Task: estimate the r2SCAN+rVV10 result for a neutral O vacancy in SnPO3F [P21/c] (site 4e at 0.21 0.73 0.71, O-rich).
Answer: unrelaxed formation energy 4.93 eV and change of net moment 0.0 μB

Task: estimate the r2SCAN meta-GGA result for a neutral Ba monovacancy in BaCuF6 [R-3m, rhombohedral] (Ba-rich regime) (remark: Another defect let the crystal relax to a form that is 7 meV per atom lower, so the crystal may be unstable, though in a metal so small a gain may come from the sampling of k-points).
Answer: unrelaxed formation energy 14.96 eV and change of net moment -2 μB